Simulation summary

Within r²SCAN+U, Li4V7O12 (C2/m, #12) is found to have a lowest optic-mode frequency ω_opt,min of 118 cm⁻¹.